At the HSE06 hybrid DFT level, orthorhombic La2TiO5 shows a lattice thermal conductivity in its best direction at 300 K by the Boltzmann equation in HSE06 of 5.15 W/(m K).

According to HSE06 hybrid DFT, Li2BaMo2O8 (C2/c) (temperature: 300) has a lattice thermal conductivity in its best direction at 300 K by the Boltzmann equation in HSE06 of 2.14 W/(m K), a mean lattice thermal conductivity with one isotope of each element at 300 K by the Boltzmann equation in HSE06 of 1.74 W/(m K), a share of the heat-carrying phonons' scattering that is by four-phonon collisions at 300 K by the Boltzmann equation in HSE06 of 11.8 %, a free path beyond which half of the heat is carried at 300 K by the Boltzmann equation in HSE06 of 26.7 nm, a lattice thermal conductivity along a at 300 K by the Boltzmann equation in HSE06 of 1.54 W/(m K) and a lattice thermal conductivity along b at 300 K by the Boltzmann equation in HSE06 of 1.59 W/(m K).

According to HSE06 hybrid DFT, BaSrAlTaO6 (F-43m) (temperature: 300) has a lattice thermal conductivity in its best direction at 300 K by the Boltzmann equation in HSE06 of 7.09 W/(m K), a mean lattice thermal conductivity with one isotope of each element at 300 K by the Boltzmann equation in HSE06 of 7.10 W/(m K), a share of the heat-carrying phonons' scattering that is by four-phonon collisions at 300 K by the Boltzmann equation in HSE06 of 9.6 %, a free path beyond which half of the heat is carried at 300 K by the Boltzmann equation in HSE06 of 39.2 nm, a lattice thermal conductivity along a at 300 K by the Boltzmann equation in HSE06 of 7.09 W/(m K) and a lattice thermal conductivity along b at 300 K by the Boltzmann equation in HSE06 of 7.09 W/(m K).

At the HSE06 hybrid DFT level, Na2AgAuO4 (P2/m) (temperature: 300) shows a lattice thermal conductivity in its best direction at 300 K by the Boltzmann equation in HSE06 of 30.52 W/(m K), a mean lattice thermal conductivity with one isotope of each element at 300 K by the Boltzmann equation in HSE06 of 12.47 W/(m K), a share of the heat-carrying phonons' scattering that is by four-phonon collisions at 300 K by the Boltzmann equation in HSE06 of 14.0 %, a free path beyond which half of the heat is carried at 300 K by the Boltzmann equation in HSE06 of 26.2 nm, a lattice thermal conductivity along a at 300 K by the Boltzmann equation in HSE06 of 2.51 W/(m K) and a lattice thermal conductivity along b at 300 K by the Boltzmann equation in HSE06 of 30.52 W/(m K).

According to HSE06 hybrid DFT, ζ-V2O5 (C2/m) (temperature: 300) has a lattice thermal conductivity in its best direction at 300 K by the Boltzmann equation in HSE06 of 6.40 W/(m K), a mean lattice thermal conductivity with one isotope of each element at 300 K by the Boltzmann equation in HSE06 of 4.04 W/(m K), a share of the heat-carrying phonons' scattering that is by four-phonon collisions at 300 K by the Boltzmann equation in HSE06 of 15.1 %, a free path beyond which half of the heat is carried at 300 K by the Boltzmann equation in HSE06 of 25.0 nm, a lattice thermal conductivity along a at 300 K by the Boltzmann equation in HSE06 of 2.53 W/(m K) and a lattice thermal conductivity along b at 300 K by the Boltzmann equation in HSE06 of 6.40 W/(m K). In experiments on V2O5 (Pmmn), the thermal conductivity is 4.4 W/(m K) (298 K).

According to HSE06 hybrid DFT, Al4Zr3O12 (P4/nbm) (temperature: 300) has a lattice thermal conductivity in its best direction at 300 K by the Boltzmann equation in HSE06 of 7.17 W/(m K), a mean lattice thermal conductivity with one isotope of each element at 300 K by the Boltzmann equation in HSE06 of 7.21 W/(m K), a share of the heat-carrying phonons' scattering that is by four-phonon collisions at 300 K by the Boltzmann equation in HSE06 of 4.0 %, a free path beyond which half of the heat is carried at 300 K by the Boltzmann equation in HSE06 of 69.3 nm, a lattice thermal conductivity along a at 300 K by the Boltzmann equation in HSE06 of 7.17 W/(m K) and a lattice thermal conductivity along b at 300 K by the Boltzmann equation in HSE06 of 7.17 W/(m K).

According to HSE06 hybrid DFT, CsBaSb (P63/mmc) (temperature: 300) has a lattice thermal conductivity in its best direction at 300 K by the Boltzmann equation in HSE06 of 0.67 W/(m K), a mean lattice thermal conductivity with one isotope of each element at 300 K by the Boltzmann equation in HSE06 of 0.67 W/(m K), a share of the heat-carrying phonons' scattering that is by four-phonon collisions at 300 K by the Boltzmann equation in HSE06 of 17.0 %, a free path beyond which half of the heat is carried at 300 K by the Boltzmann equation in HSE06 of 7.6 nm, a lattice thermal conductivity along a at 300 K by the Boltzmann equation in HSE06 of 0.67 W/(m K) and a lattice thermal conductivity along b at 300 K by the Boltzmann equation in HSE06 of 0.67 W/(m K).

According to HSE06 hybrid DFT, Ag2ZnGeTe4 (I-4) (temperature: 300) has a lattice thermal conductivity in its best direction at 300 K by the Boltzmann equation in HSE06 of 1.61 W/(m K), a mean lattice thermal conductivity with one isotope of each element at 300 K by the Boltzmann equation in HSE06 of 1.59 W/(m K), a share of the heat-carrying phonons' scattering that is by four-phonon collisions at 300 K by the Boltzmann equation in HSE06 of 21.7 %, a free path beyond which half of the heat is carried at 300 K by the Boltzmann equation in HSE06 of 84.7 nm, a lattice thermal conductivity along a at 300 K by the Boltzmann equation in HSE06 of 1.56 W/(m K) and a lattice thermal conductivity along b at 300 K by the Boltzmann equation in HSE06 of 1.56 W/(m K).